When cesium indium oxide (CsInO$_{2}$) (P4/nmm) (gap: HSE06) is calculated with the Bethe-Salpeter equation (on r2SCAN's bands, from HSE06's gap), the first optically allowed excitonic transition energy (using the HSE06 bandgap) is 2.00 eV.